We ran DFT (PBEsol) on a thin film exposing the (101) face of Ti$_2$Ni (thickness ≈ 14 Å, indexed as {310} in the underlying cubic cell, Sc substituted for the outermost Ti) and found that its electron work function is 2.84 eV.

When Y3PtAl3Ge2 (space group P-62m) is calculated with DFT (PBEsol), the elastic constant C$_{33}$ is 196.6 GPa, the elastic constant C$_{44}$ is 94.64 GPa, the ν (Hill average) is 0.242, the longitudinal wave velocity of the polycrystalline aggregate is 5.277 km/s, the shear sound speed (polycrystalline) is 3.077 km/s and the elastic-constant Debye temperature T$_D$ is 378.8 K.

We ran r2SCAN meta-GGA on Si substituting for C (site 1 of 3) in EuH2C2O6 (space group Amm2) (1 in 8) and found that its net μ$_{spin}$ per cell is 24 μ_B and its largest single-site spin moment (m$_{max}$) is 5.908 μ_B.

When the $\mathrm{V_{Sn}}^{×}$ defect in SrSn$_2$Se$_3$ (space group P$\bar{3}$m1) (24-site supercell) is calculated with r2SCAN meta-GGA, the theoretical maximum bandgap in the neighbourhood of the Fermi energy is 0.679 eV and the theoretical HOMO-LUMO gap is 0.247 eV.

When tetragonal SmNi2Ge2 (space group #139) is calculated with DFT (PBEsol), the unit-cell parameter a is 4.054 Å and the c lattice constant is 9.897 Å. As measured, it has a = 4.086, c = 9.809 Å (CeAl2Ga2 type).

We ran HSE12s on a (001) film of Zr3Au2Zn4 (about 14 Å thick ({10-11} on the underlying hexagonal axes), with Hg for the outermost Zn) and found that its theoretical band-gap energy is 0.00 eV.

We ran r2SCAN meta-GGA on a neutral Au vacancy (site 6 of 7) in PdAu14In (space group Amm2) (32-atom cell, from the pure elements) and found that its ΔE$_f$ is 0.45 eV.

When NaGaGeO$_4$ (space group I$\bar{4}$) is calculated with r2SCAN meta-GGA, the unit-cell parameter a is 5.099 Å and the c lattice constant is 7.661 Å.

When the $\mathrm{V_{Ga}}^{×}$ defect (site 2 of 3) in Ir$_6$CoGa$_5$ (space group Immm) (24-site supercell) is calculated with DFT (PBEsol), the DOS within ~0.4 eV of E$_F$ is 0.588 states/eV per atom, the spin polarization around the Fermi energy is -27.60 %, the net μ$_{spin}$ per cell is 4.47 μ_B and the largest single-site spin moment (m$_{max}$) is 1.698 μ_B.

When In substituting for Zn (next to 6 Pd and 8 Zn) in Pd2Zn3 (space group R-3m) (1 in 21) is calculated with MS1, the DOS within ~0.4 eV of E$_F$ is 0.221 states/eV per atom.

When ordered Zr$_{0.5}$Ti$_{0.5}$Pd (space group P4/mmm) is calculated with r2SCAN meta-GGA, the DOS within ~0.2 eV of E$_F$ is 0.814 states/eV per atom and the average electron speed at the Fermi level is 4.105 10⁵ m/s.

When Yb$_2$PdIr$_3$ (space group R$\bar{3}$m) is calculated with r2SCAN meta-GGA, the crystallographic density D$_x$ is 16.30 g cm⁻³, the c lattice constant is 13.16 Å and the Pd–neighbour distance averaged over the 6 closest atoms is 2.667 Å.

When ordered Mg$_{0.5}$Cd$_{0.5}$I$_2$ (space group P2/m) is calculated with HSE06+D3, the theoretical lowest direct band-gap energy E$_{dir}$ is 3.172 eV.

When the $\mathrm{Hf_{Y}}$ defect in Y$_2$Sc$_6$O (space group Fm$\bar{3}$m) (1 out of 8) is calculated with DFT-LDA, the DOS within ~0.4 eV of E$_F$ is 1.469 states/eV per atom.

When the $\mathrm{V_{Cu}}^{×}$ defect (site 1 of 3) in CaCu$_{12}$ (space group C2/m) (26-atom supercell, Ca-rich conditions) is calculated with BEEF-vdW (remark: doubtful: it includes the strain energy of another functional's geometry), the ΔE$_f$ is 0.58 eV.

When the $\mathrm{Cd_{In}}$ defect in D019 Ti$_3$In (1 out of 6) is calculated with r2SCAN meta-GGA, the ΔE$_{sub}$ is 0.95 eV.

We ran MVS on TaMoCN (space group P$\bar{3}$m1) and found that its DOS within ~0.4 eV of E$_F$ is 0.287 states/eV per atom.

We ran rMS-RPBEl on orthorhombic PdSi and found that its formation energy per atom is -0.56 eV per atom. In the lab, it shows a formation enthalpy of -57.7 kJ/mol (298 K).

We ran r2SCAN meta-GGA on a (11$\bar{2}$0) slab of KN$_3$ (space group R$\bar{3}$m) (8.3 Å thick film) and found that its E$_{vac}$ − E$_{VBM}$ is 4.98 eV.

We ran DFT (PBEsol) on a (0 0 1) slab of YFeF$_6$ (space group Fm$\bar{3}$m) (4.1 Å thick film) and found that its electron affinity (EA) is 5.58 eV.

We ran r2SCAN+rVV10 on substitutional phosphorus on the sulfur site (site 4 of 4) in ReS8VW2 (space group Pmm2, orthorhombic) (1 in 16) and found that its ΔE$_{sub}$ is 1.81 eV.

We ran r2SCAN meta-GGA on the $\mathrm{Ge_{Ga}}$ defect in YCu$_3$Ga$_2$ (space group P6$_3$/mmc) (1 out of 12) and found that its ΔE$_{sub}$ is -0.11 eV.

We ran DFT-LDA on Ni substituting for Pd in Ca4PdAg (space group P4/mcc) (1 in 4) and found that its DOS within ~0.4 eV of E$_F$ is 0.718 states/eV per atom.

When a (0 1 0) slab of Cd$_2$HgSe$_2$Te (space group Cm) (11.0 Å thick film) is calculated with HISS, the electron affinity (EA) is 4.18 eV.